Computed values

Q: What does GGA-PBEsol give for InGaN2 (P3m1) (-1.5% uniaxial strain along [11-20]) (remark: without LO-TO splitting)?
A: The highest Γ-point phonon frequency is 651 cm-1.

Q: What does GGA-PBE give for tetragonal In3PSb2 (I4/mmm) (+1.6% uniaxial deformation along [001], cell otherwise fixed)?
A: The mean nearest-neighbour distance is 2.854 Å, the minimum first-shell distance around P is 2.711 Å and the maximum distance from P to its first-shell neighbors is 2.980 Å.

Task: estimate the GGA-PBEsol result for Ga5PAs4 (R3m).
Answer: E_form -0.33 eV atom⁻¹

Q: What does PET-OMAD-S (machine-learned potential) give for orthorhombic Ge2Si2Ti3V (Pmmm)?
A: The polycrystalline shear modulus in the Voigt-Reuss-Hill approximation is 31.05 GPa, the isotropic Young's modulus in the Voigt–Reuss–Hill (VRH) scheme is 86.42 GPa, the Poisson's ratio (Voigt–Reuss–Hill average) is 0.392, the longitudinal wave velocity of the polycrystalline aggregate is 5.539 km s⁻¹, the transverse acoustic velocity vT in polycrystalline form is 2.339 km s⁻¹ and the θD^el is 323.1 K.

Q: What does r²SCAN give for skutterudite CeP12Ru4 (6 GPa)?
A: The calculated VBM–CBM gap is 0.34 eV.
In experiments on CeP12Ru4 (filled skutterudite, Im-3) at ambient pressure, the band gap is 0.08 eV (NMR).

Task: estimate the PBE+D3 result for cubic ordered Sn0.75Si0.25C (P-43m) (remark: without LO-TO splitting).
Answer: highest Γ-point phonon frequency 672 cm-1

Task: estimate the PET-MAD-S 1.6+D3(BJ) (machine-learned potential) result for trigonal AlCuTe2 (P3m1) (biaxially strained by +1% in the (0001) plane).
Answer: min. optical phonon freq. at Γ (imag. as negative) 43.01 cm-1

Q: What does vdW-DF2 give for tetragonal BaO6RuSrTi (P4mm) (biaxially strained by -0.75% in the (110) plane) (remark: doubtful)?
A: The DOS spin polarization near EF is 10.14 % and the maximum atom-resolved spin moment is 0.258 Bohr magnetons.

Q: What does revPBE give for tetragonal BaCuFO (P4/nmm)?
A: The calculated minimum direct energy gap is 0.437 eV.

Task: estimate the MS2 result for orthorhombic ordered Ge0.5Sn0.5Se2 (Imma) (remark: doubtful).
Answer: density of states N(E) averaged over approximately EF ± 0.4 eV 0.156 states/eV per atom

Task: estimate the GGA-PBE result for trigonal La5O9Y (P3m1) (biaxially strained by +1.2% in the (0001) plane).
Answer: unit cell dimension a 3.945 Å, lattice parameter c 18.13 Å, ρ_calc 6.301 g/cm³, mean nearest-neighbour distance 2.415 Å, minimum first-shell distance around La 2.361 Å and maximum distance from La to its first-shell neighbors 2.708 Å

Q: What does PET-OMAD-S (machine-learned potential) give for monoclinic Al5GaSb6 (Pm)?
A: The E_form is -0.12 eV atom⁻¹.

Q: What does GGA-PBE give for hexagonal Cu3Ge (P-6m2) (biaxially strained by +0.75% in the (0001) plane)?
A: The cell volume per atom is 13.7 Å^3/atom.

Q: What does GW (G0W0@PBE) give for RbAu3O2 (P-3m1)?
A: The calculated minimum direct energy gap is 2.965 eV.

Q: What does r²SCAN give for TaSiGe (F222)?
A: The ρ_calc is 10.09 g/cm³, the mean nearest-neighbour distance is 2.562 Å, the unit cell dimension a is 4.864 Å, the b-axis length is 8.675 Å, the lattice parameter c is 8.787 Å and the average distance from the Ta site to its 10 nearest neighbors is 2.777 Å.

Q: What does r²SCAN give for monoclinic C3O8Ti (C2)?
A: The cell volume per atom is 8.9 Å^3/atom.

Task: estimate the PBE+D3(BJ) result for trigonal ordered Ge0.25Si0.75O2 (P3) (-0.8% [0001] uniaxial strain).
Answer: electron effective mass 0.62 m₀

Q: What does r²SCAN give for orthorhombic ordered W0.5Mo0.5N (Pmm2) (+0.75% [100] uniaxial strain)?
A: The density of states N(E) averaged over approximately EF ± 0.2 eV is 0.513 states/eV per atom, the avg. Fermi velocity vF is 5.551 10⁵ m/s, the ΔE vs. the undeformed cell is 0.897 meV atom⁻¹ and the axial stress under uniaxial loading (tensile positive) is 3.955 GPa.

Q: What does WC give for rhombohedral BaO3Ti (remark: doubtful: the result may have an error that comes from the set-up or the analysis)?
A: The directional harmonic mean hole mass ⟨1/mh*⟩⁻¹ is 1.152 m₀.

Task: estimate the GGA-PBEsol result for Y2Sc3BN6 (P3m1).
Answer: cell volume per atom 11.2 Å^3/atom

Q: What does SevenNet-l3i5+D3(BJ) (machine-learned potential) give for rhombohedral BaCaOS (R3m)?
A: The cell volume per atom is 21.9 Å^3/atom.

Q: What does PBE+D3(BJ) give for tetragonal BiIn2Sb (P4mm) (biaxially strained by +2.25% in the (001) plane) (remark: doubtful)?
A: The density of states N(E) averaged over approximately EF ± 0.4 eV is 0.356 states/eV per atom.

Q: What does GGA-PBE give for monoclinic N3NbTaZr (C2/c) (+0.5% [001] uniaxial strain)?
A: The maximum distance from Nb to its first-shell neighbors is 2.332 Å and the mean strain normal to the load axis is -0.155 %.

Task: estimate the LDA (VWN) result for monoclinic Ni2PdPt (P2/m) (using the CoPtNi2 cell parameters).
Answer: density of states N(E) averaged over approximately EF ± 0.2 eV 1.590 states/eV per atom, avg. Fermi velocity vF 2.645 10⁵ m/s, DOS spin polarization near EF -61.62 % and maximum atom-resolved spin moment 0.765 Bohr magnetons